Mg2ZrTiS6 in R3, -1% strain applied along the [11-20] axis by PBE -> atomic volume 20.3 Å³/atom
Mg2Bi in P6/mmm by PBE -> atomic volume 26.3 Å³/atom
PbGeI4 in C2/m by PBE -> atomic volume 39.3 Å³/atom
Sn3Ge3N8 in C2, -0.5% strain applied along the [100] axis by PBE -> atomic volume 13.3 Å³/atom